Simulation summary

## hydroxylated h-La2O3(0001) with 10.0 OH nm⁻², N atom (in C6H16N2Zr; bonded to 2 C and Zr; accepting an H bond from O; one of 2 alike) of the adsorbed product of the step O-H* + O-Zr(NEtMe)3* → (O)2Zr(NEtMe)2* + HNEtMe (earlier: Zr(NEtMe)4 binds at O-H and loses NEtMe as HNEtMe), adsorbed at a surface density of 0.83 × 10¹⁴ per cm²
r²SCAN on r²SCAN+rVV10 geometries results
remark: one of several forms of this termination; the surface is metastable, as it has a lower form; the product may have lower forms; a little less sure, as it converged slowly
Bader charge on N in the core-hole state, including the charge of the hole: -1.21 e
Bader electrons gained by the adsorbate upon core-hole creation (overestimates the charge transfer): 0.20

## GeSe2 with an amorphous structure, reaction Se-Se + HCl → Se-Cl + H-Se of one molecule with one Se-Se bond, at one 2.4 Å bond picked for a low transition state, with the attacked Se bonded to 1 Ge and 1 Se, and the leaving Se to 1 Ge and 1 Se at an angle of 94° to the bond
r²SCAN on r²SCAN+rVV10 geometries results
remark: not checked against measurements; a learned potential made the glass
energy of the pre-reaction complex relative to the gas-phase molecule and the bare glass: 0.41 eV